Simulation summary

[RPBE on r²SCAN geometries] MoP (P-6m2), Au on Mo's site (remark: not checked against measurements): dissolution energy of Au with elemental bulk Au and Mo as reference states = 3.46 eV
[r²SCAN on r²SCAN+rVV10 geometries] amorphous GeSe2, one CO molecule, at one cell's lowest site, centred 3.63 Å from the nearest atom of the undisturbed glass, closest contact C to Se 3.45 Å (remark: not checked against measurements; a learned potential made the glass): solution energy E_sol (gas-phase reference, negative = bound) = -0.06 eV
[optB86b-vdW on r²SCAN geometries] NbSi2 (P6222), Ti on Si's site, rich limits set by the pure elements or spontaneous vacancies, ignoring other compounds (remark: not checked against measurements): Ti impurity formation energy in the Nb-rich limit, referenced to bulk Ti = 0.15 eV, Ti impurity formation energy in the Si-rich limit, referenced to bulk Ti = 0.95 eV
[HSE06 on r²SCAN geometries] isolated Sb atom dissolved in sp²-bonded a-BN, charge +3, Fermi level at mid-gap, mean over cells' lowest sites (remark: not checked against measurements; the glass is a bond-switching model; the glass settled further in some cells): solution energy (atomic Sb reference) = 1.44 eV
[optB86b-vdW on r²SCAN geometries] OsAl (Pm-3m, no. 221), scandium replacing osmium (Sc_Os) (remark: not checked against measurements): dissolution energy of Sc with elemental bulk Sc and Os as reference states = 0.02 eV
[PBEsol on r²SCAN geometries] TaN (P-6m2), interstitial Sb (remark: not checked against measurements; it pushes an atom of N off its site): solution energy of Sb relative to bulk Sb = 14.37 eV
[PBEsol on r²SCAN geometries] tantalum (P4_2/mnm, no. 136), silver interstitial (Ag_i) (remark: not checked against measurements): solution energy of Ag relative to bulk Ag = 4.24 eV
[r²SCAN] trinickel silicide (Pm-3m, no. 221), iridium interstitial (Ir_i) (remark: not checked against measurements; it pushes an atom of Ni off its site): solution energy of Ir relative to bulk Ir = 3.96 eV
[PBEsol on rescaled r²SCAN geometries] Ti2N (P42/mnm), interstitial Ar, most stable site, Ar taken from Ar gas (remark: not checked against measurements): dissolution energy neglecting zero-point vibrations = 7.66 eV, energy of solution corrected for zero-point vibrations using r2SCAN frequencies = 7.72 eV
[PBEsol on r²SCAN geometries] titanium nitride (Fm-3m, no. 225), niobium interstitial (Nb_i) (remark: not checked against measurements; it pushes an atom of Ti off its site): solution energy of Nb relative to bulk Nb = 10.03 eV
[PBEsol on r²SCAN geometries] copper dialuminide (I4/mcm, no. 140), cadmium replacing copper (Cd_Cu), rich limits set by the pure elements or spontaneous vacancies, ignoring other compounds (remark: not checked against measurements): Cd impurity formation energy in the Cu-rich limit, referenced to bulk Cd = 1.60 eV, Cd impurity formation energy in the Al-rich limit, referenced to bulk Cd = 1.08 eV
[r²SCAN] interstitial Ti atom in Si-rich hydrogenated amorphous silicon nitride (a-SiN:H) containing 13 at.% H, charge +1, Fermi level at mid-gap, mean over cells' lowest sites (remark: not checked against measurements; the glass is a bond-switching model): E_sol (ref. bulk Ti) = 0.64 eV, solution energy (atomic Ti reference) = -4.01 eV
[r²SCAN] zirconium diboride (P6/mmm, no. 191), oxygen trapped by the zirconium vacancy, O next to 2 B, including the vacancy's formation, O taken from H2O with release of H2, removed Zr referred to the pure element (remark: not checked against measurements): dissolution energy neglecting zero-point vibrations = 7.30 eV, E_sol (with ZPE) = 7.09 eV
[HSE06 on r²SCAN geometries] a-C:H (36% H) containing one added Ag atom, charge 0, mean over cells' lowest sites (remark: not checked against measurements; the glass is a bond-switching model; charge or spin leaves the guest in some cells; an electronic state is unsure): solution energy (atomic Ag reference) = -0.07 eV
[PBEsol on rescaled r²SCAN geometries] Ti2AlN (P6_3/mmc, no. 194), oxygen interstitial (O_i), most stable site, O next to 3 Al and 2 Ti, O taken from H2O with release of H2 (remark: not checked against measurements): dissolution energy neglecting zero-point vibrations = -0.97 eV, energy of solution corrected for zero-point vibrations using r2SCAN frequencies = -1.19 eV
[optB86b-vdW on r²SCAN geometries] Ti2CN (I41/amd), Os on C's site, an ordered alloy (remark: not checked against measurements): Os impurity formation energy, referenced to bulk Os and diamond = 7.70 eV
[PBEsol on r²SCAN geometries] tungsten carbide (P-6m2, no. 187), zinc replacing carbon (Zn_C), rich limits set by the pure elements or spontaneous vacancies, ignoring other compounds (remark: not checked against measurements): Zn impurity formation energy in the W-rich limit, referenced to bulk Zn = 6.23 eV, Zn impurity formation energy in the C-rich limit, referenced to bulk Zn = 6.72 eV
[r²SCAN] TiC (Fm-3m), Rh on C's site, rich limits set by the pure elements or spontaneous vacancies, ignoring other compounds (remark: not checked against measurements): Rh impurity formation energy in the Ti-rich limit, referenced to bulk Rh = 4.28 eV, Rh impurity formation energy in the C-rich limit, referenced to bulk Rh = 5.08 eV
[optB86b-vdW on r²SCAN geometries] trimolybdenum silicide (Pm-3n, no. 223), bismuth replacing silicon (Bi_Si) (remark: not checked against measurements): dissolution energy of Bi with elemental bulk Bi and Si as reference states = 3.63 eV
[optB86b-vdW on r²SCAN geometries] titanium disilicide (Cmcm, no. 63), palladium interstitial (Pd_i) (remark: not checked against measurements): solution energy of Pd relative to bulk Pd = 1.61 eV
[r²SCAN+rVV10 on r²SCAN geometries] Ag interstitial in a-Si4O5N2, charge 0, mean over cells' lowest sites (remark: not checked against measurements; a learned potential made the glass; charge or spin leaves the guest in some cells): E_sol (ref. bulk Ag) = 1.62 eV, solution energy (atomic Ag reference) = -1.55 eV
[optB86b-vdW on r²SCAN geometries] zirconium disilicide (Cmcm, no. 63), calcium replacing zirconium (Ca_Zr), rich limits set by the pure elements or spontaneous vacancies, ignoring other compounds (remark: not checked against measurements): Ca impurity formation energy in the Zr-rich limit, referenced to bulk Ca = 1.53 eV, Ca impurity formation energy in the Si-rich limit, referenced to bulk Ca = -0.48 eV
[RPBE on r²SCAN geometries] Mo2C (Pbcn), Ga on Mo's site, rich limits set by the pure elements or spontaneous vacancies, ignoring other compounds (remark: not checked against measurements): Ga impurity formation energy in the Mo-rich limit, referenced to bulk Ga = 1.80 eV, Ga impurity formation energy in the C-rich limit, referenced to bulk Ga = 1.53 eV
[r²SCAN] Re interstitial in a-W36Si14N50, relaxed from the largest voids, mean over sites (remark: not checked against measurements; a learned potential made the glass; the glass settled further at some sites): E_sol (ref. bulk Re) = 1.29 eV